We ran HSE06 on r2SCAN+rVV10 geometries on a 7-layer-thick WS$_{2}$ film stacked AbA-BcB-CaC-AbA-BcB-CaC-AbA (sites lettered from the bottom, anions in capitals) (remark: not checked against measurements) and found that its wavefunction weight on layer 4 from the bottom at the conduction band edge E$_{c}$ is 0.00 %, its wavefunction weight on layer 5 from the bottom at the conduction band edge E$_{c}$ is 0.00 %, its wavefunction weight on layer 6 from the bottom at the conduction band edge E$_{c}$ is 0.00 % and its wavefunction weight on layer 7 from the bottom at the conduction band edge E$_{c}$ is 0.00 %.